DFT results

Q: What does DFT-r2SCAN give for a (120)-oriented As2 Ca3 O8 surface [#14] (remark: perhaps lowered by a distortion)?
A: The surface energy σ is 0.69 J m⁻².

Q: What does DFT-HSE06 give for Fe1 Mn1 O6 Ti2 [#146] (wavelength: 193)?
A: The index of refraction at λ = 193 nm (HSE06) is 2.54 and the birefringence at 193 nm from the HSE06 band structure is 0.134.

Q: What does r2SCAN+rVV10 give for a (101)-oriented F6 N1 Nb1 O2 surface [#65]?
A: The surface energy σ is 0.25 J m⁻².

Task: estimate the DFT-r2SCAN result for Be6 O8 Si1 [#36].
Answer: magnetic moment 0.00 Bohr magnetons per atom

Q: What does DFT-r2SCAN give for θ-Al₂O₃ [#12]?
A: The mean linear thermal expansion coefficient at 300 K within the full quasi-harmonic approximation (r2SCAN) is 4.6 ppm/°C and the r²SCAN fraction of the positive part of CTE(300 K) compensated by modes with γi < 0 is 1 %.
Experimentally, Al2O3 (phase not stated) has a linear thermal expansion coefficient of 9 10⁻⁶/K (approximate).

Task: estimate the DFT-r2SCAN result for Ta3Nb3Sn2 [R32].
Answer: D_calc 11.82 g cm⁻³, formation energy with respect to competing phases 7 meV per atom, cohesive energy 6.36 eV per atom and D(EF) 1.44 per eV per atom

Q: What does DFT-r2SCAN give for a (100)-oriented Cs2 O6 Pa1 U1 surface [#225] (same facet, different termination) (remark: may be polar)?
A: The surface energy σ is 0.69 J m⁻².

Task: estimate the DFT-PBEsol result for B1 Be18 Cu1 Se20 [#111] (temperature: 300).
Answer: κ_lat,c (300 K, BTE, PBEsol) 26.33 W/mK